Computed values

Q: What does Ziman's formula (on r²SCAN's electron-phonon coupling, with PBEsol's spin-orbit correction) give for N2PbTi3 (P63/mmc, No. 194)?
A: The rise of the phonon-limited resistivity with temperature at 300 K in r2SCAN, with any correction for spin-orbit coupling is 0.419 % per K.

Task: estimate the Ziman's formula (on r²SCAN's electron-phonon coupling, with PBEsol's spin-orbit correction) result for TcIr (P-6m2).
Answer: rise of the phonon-limited resistivity with temperature at 300 K in r2SCAN, with any correction for spin-orbit coupling 0.376 % per K

Q: What does Ziman's formula (on r²SCAN's electron-phonon coupling, with PBEsol's spin-orbit correction) give for rock-salt gallium monotelluride?
A: The rise of the phonon-limited resistivity with temperature at 300 K in r2SCAN, with any correction for spin-orbit coupling is 0.343 % per K.

Task: estimate the Ziman's formula (on r²SCAN's electron-phonon coupling, with PBEsol's spin-orbit correction) result for HfAg (P4/nmm).
Answer: rise of the phonon-limited resistivity with temperature at 300 K in r2SCAN, with any correction for spin-orbit coupling 0.349 % per K

Task: estimate the Ziman's formula (on r²SCAN's electron-phonon coupling, with PBEsol's spin-orbit correction) result for C2Sc2Ta (C2/c, No. 15).
Answer: rise of the phonon-limited resistivity with temperature at 300 K in r2SCAN, with any correction for spin-orbit coupling 0.468 % per K

Task: estimate the Ziman's formula (on r²SCAN's electron-phonon coupling, with PBEsol's spin-orbit correction) result for Pt2Te3 (R-3m, No. 166).
Answer: rise of the phonon-limited resistivity with temperature at 300 K in r2SCAN, with any correction for spin-orbit coupling 0.348 % per K

Task: estimate the Ziman's formula (on r²SCAN's electron-phonon coupling, with PBEsol's spin-orbit correction) result for RuSn2 (I4/mcm).
Answer: rise of the phonon-limited resistivity with temperature at 300 K in r2SCAN, with any correction for spin-orbit coupling 0.347 % per K

Q: What does Ziman's formula (on r²SCAN's electron-phonon coupling, with PBEsol's spin-orbit correction) give for Si2WZr2 (P4/mbm, No. 127)?
A: The rise of the phonon-limited resistivity with temperature at 300 K in r2SCAN, with any correction for spin-orbit coupling is 0.379 % per K.

Q: What does Ziman's formula (on r²SCAN's electron-phonon coupling, with PBEsol's spin-orbit correction) give for Mg2PtSi (P63/mmc, No. 194)?
A: The rise of the phonon-limited resistivity with temperature at 300 K in r2SCAN, with any correction for spin-orbit coupling is 0.377 % per K.

Q: What does Ziman's formula (on r²SCAN's electron-phonon coupling, with PBEsol's spin-orbit correction) give for Ru4Sc3Ta (Im-3m, No. 229) (spin-orbit: if heavy)?
A: The rise of the phonon-limited resistivity with temperature at 300 K in r2SCAN, with any correction for spin-orbit coupling is 0.371 % per K.

Q: What does Ziman's formula (on r²SCAN's electron-phonon coupling, with PBEsol's spin-orbit correction) give for Ca2Ir2Si (C2/c, No. 15)?
A: The rise of the phonon-limited resistivity with temperature at 300 K in r2SCAN, with any correction for spin-orbit coupling is 0.375 % per K.

Q: What does Ziman's formula (on r²SCAN's electron-phonon coupling, with PBEsol's spin-orbit correction) give for antimony arsenide (SbAs) (R3m, No. 160)?
A: The rise of the phonon-limited resistivity with temperature at 300 K in r2SCAN, with any correction for spin-orbit coupling is 0.349 % per K.

Q: What does Ziman's formula (on r²SCAN's electron-phonon coupling, with PBEsol's spin-orbit correction) give for Hf3N4Zr (Pm-3m, No. 221) (spin-orbit: if heavy)?
A: The rise of the phonon-limited resistivity with temperature at 300 K in r2SCAN, with any correction for spin-orbit coupling is 0.406 % per K.

Q: What does Ziman's formula (on r²SCAN's electron-phonon coupling, with PBEsol's spin-orbit correction) give for BeHfTe (Cmcm)?
A: The rise of the phonon-limited resistivity with temperature at 300 K in r2SCAN, with any correction for spin-orbit coupling is 0.383 % per K.

Task: estimate the Ziman's formula (on r²SCAN's electron-phonon coupling, with PBEsol's spin-orbit correction) result for S5TeY5 (C2/m, No. 12).
Answer: rise of the phonon-limited resistivity with temperature at 300 K in r2SCAN, with any correction for spin-orbit coupling 0.360 % per K

Task: estimate the Ziman's formula (on r²SCAN's electron-phonon coupling, with PBEsol's spin-orbit correction) result for C2HfTa (R-3m, No. 166).
Answer: rise of the phonon-limited resistivity with temperature at 300 K in r2SCAN, with any correction for spin-orbit coupling 0.438 % per K